DFT results

PBEsol gives the amorphous phase of Ta30Al45N25 (quenched from the melt) (remark: a learned potential made the glass) a density of states at the Fermi level of 0.37 states/(eV atom). PBEsol + non-self-consistent spin-orbit coupling on rescaled r²SCAN geometries predicts that an unsupported (110) film with a thickness of 0.42 nm, made of IrAl (Pm-3m) (2 ML thick) has a density of states at the Fermi level of 0.920 states/(eV atom). PBEsol on rescaled r²SCAN geometries predicts that an unsupported (111) film with a thickness of 1.24 nm, made of nickel disilicide (NiSi2) (Fm-3m) (12 atomic planes, both surfaces ending in Si 0.78 Å above the adjacent Ni plane as cut, ordered Cl overlayer adsorbed on the upper surface at a coverage of 8 atoms nm⁻²) has a density of states at the Fermi level (per atom of the conductor) of 0.263 states/(eV atom). r²SCAN on PBEsol geometries gives P randomly substituted for Ir in iridium (Ir) (Fm-3m) (2.9 for every 100 atomic sites of the perfect crystal) a density of states at the Fermi level of 0.86 states/(eV atom). PBEsol gives randomly located nickel vacancy defects (V_Ni) in nickel monosilicide (NiSi) (Pnma) (concentration 24% on the nickel sublattice, 12.0 per 100 sites overall) (remark: a cell changed shape, which a film might not allow) a density of states at the Fermi level of 0.30 states/(eV atom). r2SCAN gives a free-standing [10-10] nanowire (d = 1.23 nm) of tantalum nitride (TaN) (P-6m2) (56 atoms/cell, cell formula Ta28N28) (remark: magnetic here, unlike the bulk, perhaps spuriously; another spin state competes) a density of states at the Fermi level of 0.174 states/(eV atom). PBEsol predicts that randomly located aluminum vacancy defects (V_Al) in Ni2Al3 (P-3m1) (concentration 10% on the aluminum sublattice, 6.0 per 100 sites overall) has a density of states at the Fermi level of 0.37 states/(eV atom). r2SCAN predicts that an unsupported (0001) film with a thickness of 2.99 nm, made of ruthenium (Ru) (P63/mmc) (14-atomic-layer slab, ordered O adsorption on the top side at a coverage of 7.9 × 10¹⁴ atoms/cm²) (remark: a slightly lower magnetic state may exist) has a density of states at the Fermi level (per atom of the conductor) of 0.884 states/(eV atom).